First-principles data

compound	space group	case	functional	remark	result
Pb<sub>7</sub>S<sub>5</sub>Se<sub>2</sub>	R3m	-	r2SCAN	-	formation enthalpy -0.56 eV/atom
NiNbSi	P4/nmm	-	HSE06	doubtful: it includes the strain energy of another functional's geometry	formation enthalpy -0.75 eV/atom
Mg<sub>2</sub>SeTe	I-42d	(001) plane strained biaxially by +2.4%, remaining dimensions unchanged	r2SCAN	-	lowest zone-center optical phonon frequency (negative if imaginary) 72.75 cm-1; average high-frequency dielectric constant 4.656; long-wavelength index of refraction (isotropic average) 2.158; extraordinary minus ordinary refractive index -0.004
GaCu<sub>5</sub>	Cmmm	-	LDA	-	average DOS within approximately ±0.2 eV of the Fermi level 0.311 states/eV per atom